gaseous SnEt⁻, triplet, anion of: ethyltin by ωB97X-D3(BJ) → zero-point energy 1.723 eV, lowest harmonic wavenumber 192 cm-1, highest harmonic wavenumber 3092 cm-1
gaseous SiCpH3⁻, doublet, anion of: (cyclopentadienyl)silane by ωB97X-D3(BJ) (remark: the ion is at best metastable) → zero-point energy 2.832 eV
gaseous Ga(CF3)⁺, doublet, cation of: (trifluoromethyl)gallium by ωB97X-D3(BJ) → zero-point energy 0.360 eV, lowest harmonic wavenumber 85 cm-1, highest harmonic wavenumber 1339 cm-1
gaseous SnF2(OH)2⁻, doublet, anion of: difluorodihydroxotin by ωB97X-D3(BJ) → zero-point energy 0.809 eV, lowest harmonic wavenumber 106 cm-1, highest harmonic wavenumber 3869 cm-1
gaseous SnH2(OMe2)⁺, doublet, cation of: (dimethyl ether)dihydridotin by ωB97X-D3(BJ) → zero-point energy 2.590 eV
gaseous CHBrI⁻, singlet, anion of: bromoiodomethyl radical by ωB97X-D3(BJ) → zero-point energy 0.380 eV
gaseous CHF=CF, name: 1,2-difluorovinyl radical by ωB97X-D3(BJ) → zero-point energy 0.673 eV, lowest harmonic wavenumber 218 cm-1, highest harmonic wavenumber 3271 cm-1
gaseous GeBr3, name: tribromogermyl radical by ωB97X-D3(BJ) → zero-point energy 0.076 eV
gaseous Mo(NtBu)2(OH)⁺, singlet, cation of: bis(tert-butylimido)(hydroxo)molybdenum by ωB97X-D3(BJ) → zero-point energy 7.324 eV
gaseous CF2Cl2⁻, doublet, much stretched, anion of: dichlorodifluoromethane by ωB97X-D3(BJ) → zero-point energy 0.277 eV, lowest harmonic wavenumber 68 cm-1, highest harmonic wavenumber 1121 cm-1
gaseous CrO3⁺, doublet, cation of: chromium trioxide by ωB97X-D3(BJ) → zero-point energy 0.238 eV
gaseous CaO⁻, doublet, anion of: calcium monoxide by ωB97X-D3(BJ) → zero-point energy 0.044 eV, harmonic wavenumber 703 cm-1